NiSi$_{2}$ (nickel disilicide) in Fm$\bar{3}$m, no. 225, Cu atom occupying a Si lattice site (CuSi)
functional: r2SCAN meta-GGA
net Bader charge of copper: 0.08 e
atomic magnetic moment of copper: 0 μB
trace of the relaxation volume tensor: -5.3 Å3
shortest copper-nickel distance: 2.46 angstrom
shortest copper-silicon distance: 2.60 angstrom

pristine Cu(111), surface Cu atom (bonded to 9 Cu, and to C of the adsorbate; 0.1 Å above the adsorbate-free surface's top heavy atom; one of 5 alike) beside the adsorbed product of the step ZnEt* → Zn* + Et* (earlier: ZnEt2 dissociates at its bond to Et), coverage 1.14 per nm²
functional: r²SCAN on r²SCAN+rVV10 geometries
remark: the product may have lower forms
ground-state q$_{Bader}$(Cu): 0.11 e
Bader charge on Cu in the core-hole state, including the charge of the hole: 0.61 e
highest minus lowest initial-state Cu 2p3/2 core-level shift (CLS) among like atoms: 0.17 eV

Ir in Fm-3m, cleavage through a sheet of Cu on Ir sites in the (111) plane, 3.91 Cu per nm² or 1 per 4 primitive cells of the plane, neutral cell, cut between atomic planes 2.22 Å apart, with Cu in the crystal before cleaving
functional: r2SCAN meta-GGA
net Bader charge of copper: 0.42 e
shortest copper-iridium distance: 2.707 angstrom
elongation along the sheet normal: -0.03 angstrom

NiAl (nickel monoaluminide) in Pm$\bar{3}$m, no. 221, Cu atom occupying a Ni lattice site (CuNi), CsCl type structure, 108-site supercell
functional: r2SCAN meta-GGA
net Bader charge of copper: -1.44 e
shortest copper-aluminum distance: 2.51 angstrom
off-center displacement of Cu: 0.00 angstrom
nearest-neighbour coordination of copper: 8
trace of the relaxation volume tensor: 1.8 Å3
isotropic part of the elastic dipole tensor: 2.0 eV